DFT results

B₄N₃P (No. 38), neutral B monovacancy (next to 2 N), calculated in a cell of 64 atoms by r2SCAN (remark: doubtful: the result may have an error that comes from the set-up or the analysis) -> avg. 1NN radial relaxation around the defect (+ outward, − inward) 0.159 Å
ScPd₅Te (No. 123), neutral Sc monovacancy, calculated in a cell of 28 atoms by r2SCAN -> avg. 1NN radial relaxation around the defect (+ outward, − inward) -0.031 Å, largest displacement magnitude among host-lattice atoms 0.048 Å
HfPtGe (No. 62), neutral Hf on the Pt site, calculated in a cell of 24 atoms by r2SCAN -> avg. 1NN radial relaxation around the defect (+ outward, − inward) 0.022 Å, largest displacement magnitude among host-lattice atoms 0.122 Å
BaSrSiO₄ (No. 11), neutral O monovacancy (site 1 of 3), calculated in a cell of 28 atoms by r2SCAN -> avg. 1NN radial relaxation around the defect (+ outward, − inward) -0.152 Å, largest displacement magnitude among host-lattice atoms 0.181 Å
CaPb₃Zr₄O₁₂ (No. 1), neutral Zr monovacancy (site 3 of 4), calculated in a cell of 40 atoms by HSE06 -> avg. 1NN radial relaxation around the defect (+ outward, − inward) 0.286 Å, largest displacement magnitude among host-lattice atoms 0.774 Å
In₂Ga₄P₅Sb (No. 8), neutral Ga monovacancy (site 4 of 4), calculated in a cell of 36 atoms by PBEsol -> avg. 1NN radial relaxation around the defect (+ outward, − inward) -0.146 Å, largest displacement magnitude among host-lattice atoms 0.311 Å
CaZnPH (No. 166), neutral H monovacancy, calculated in a cell of 32 atoms by r2SCAN -> avg. 1NN radial relaxation around the defect (+ outward, − inward) -0.053 Å, largest displacement magnitude among host-lattice atoms 0.061 Å
ScIn₂N₃ (No. 71), neutral Sc monovacancy, calculated in a cell of 30 atoms by r2SCAN -> avg. 1NN radial relaxation around the defect (+ outward, − inward) 0.192 Å, largest displacement magnitude among host-lattice atoms 0.214 Å
ordered Mg₀.₂₅Cd₀.₂₅Zn₀.₅O (No. 10), neutral Mg monovacancy, calculated in a cell of 32 atoms by r2SCAN -> avg. 1NN radial relaxation around the defect (+ outward, − inward) 0.208 Å, largest displacement magnitude among host-lattice atoms 0.238 Å
TaMo₄S₁₀ (No. 8), neutral S monovacancy (site 7 of 10), calculated in a cell of 30 atoms by r2SCAN+D3(BJ) -> avg. 1NN radial relaxation around the defect (+ outward, − inward) -0.015 Å, largest displacement magnitude among host-lattice atoms 0.108 Å
Ti₅WRu₄ (No. 123), neutral W monovacancy, calculated in a cell of 40 atoms by r2SCAN -> avg. 1NN radial relaxation around the defect (+ outward, − inward) -0.021 Å, largest displacement magnitude among host-lattice atoms 0.043 Å
Mg₃ZrPt₂ (No. 26), neutral Mg monovacancy (next to 6 Mg, 4 Pt and 2 Zr), calculated in a cell of 24 atoms by r2SCAN -> avg. 1NN radial relaxation around the defect (+ outward, − inward) -0.026 Å, largest displacement magnitude among host-lattice atoms 0.904 Å